1. bare RuAl (110) substrate, surface Al atom (bonded to 6 Ru, and to 2 O of the adsorbate; 0.2 Å above the adsorbate-free surface's top heavy atom) beside reacted O2 (split into 2 × O (on Al and Ru)), surface coverage 1.00 nm⁻²: PBEsol ΔSCF on r2SCAN+rVV10 geometries (remark: its lab check passed, but had no case like this; its calibration, in a metal, may not carry over; other products may be lower) core-level Al 2p3/2 binding energy (from the Fermi level, calibrated to one measured line) 72.44 eV
2. CF$_{2}$/hydroxylated m-HfO$_{2}$(001), bridging OH density 7.6 nm⁻², undissociated, 0.95 molecules/nm²: r2SCAN+rVV10 (remark: at best metastable, as a reacted form is lower in r2SCAN+rVV10) net Bader charge on the adsorbate -0.09 e, vacuum level shift on adsorption 0.37 eV